Computed values

HSE predicts that Zn on Si's site in 4H-SiC (space group P63mc) (4H polytype, charge +1, spin 3/2, on the hexagonal site of Si, about C3v symmetry, nucleus: Si with 4 C at 1.87 to 1.89 Å, 1.87 Å from the atom with the most spin, mean of 3 alike) (remark: the isotropic part lacks core polarization) has a smallest-magnitude principal value of the ²⁹Si hyperfine tensor of 6.62 MHz, a ²⁹Si hyperfine parameter A2 (principal values ordered by magnitude) of 8.17 MHz and a largest-magnitude principal value of the ²⁹Si hyperfine tensor of 8.27 MHz.
HSE predicts that the Pt-C pair (Pt_Si–C_i) in diamond cubic elemental silicon (charge +1, spin 1/2, about Cs symmetry, nucleus: Si with 1 C at 1.81 Å, 3 Si at 2.34 to 2.44 Å and 1 Pt at 2.45 Å, 1.81 Å from the atom with the most spin) (remark: the isotropic part lacks core polarization) has a smallest-magnitude principal value of the ²⁹Si hyperfine tensor of 31.3 MHz, a ²⁹Si hyperfine parameter A2 (principal values ordered by magnitude) of 35.3 MHz and a largest-magnitude principal value of the ²⁹Si hyperfine tensor of 36.8 MHz.
HSE predicts that a P-on-N substitution in β-trisilicon tetranitride (space group P6_3/m) (charge -1, spin 1/2, on the N site with 3 Si at a mean 1.74 Å, about C1 symmetry, nucleus: Si with 4 N at 1.73 to 1.75 Å, 3.16 Å from the atom with the most spin) (remark: this charge is never the stable one; the isotropic part lacks core polarization) has a smallest-magnitude principal value of the ²⁹Si hyperfine tensor of -78.7 MHz, a ²⁹Si hyperfine parameter A2 (principal values ordered by magnitude) of -79.0 MHz and a largest-magnitude principal value of the ²⁹Si hyperfine tensor of -89.9 MHz.